Computed values

wurtzite AlN [P63mc], Y on Al's site next to Zn on Al's site, charge 0, spin 1/2, about Cs symmetry, nucleus: Al with 4 N at 1.85 to 1.89 Å, 1.87 Å from the atom with the most spin, mean of 2 alike by PBEsol on HSE06 geometries => ²⁷Al nuclear quadrupole coupling constant (NQCC) -4.18 MHz, local spin population from Voronoi analysis 0.000 electrons
sapphire (alumina), Co_Al defect, charge -2, spin 1, about C3 symmetry, nucleus: Al with 6 O at 1.80 to 2.08 Å, 2.72 Å from the atom with the most spin, mean of 3 alike by hybrid DFT (HSE06) => ²⁷Al nuclear quadrupole coupling constant (NQCC) -3.07 MHz, electric field gradient asymmetry parameter 0.74, local spin population from Voronoi analysis -0.002 electrons, net p-electron spin within the atom's projector augmented-wave sphere -0.001 electrons, N_d↑ − N_d↓ in the atom's PAW sphere -0.001 electrons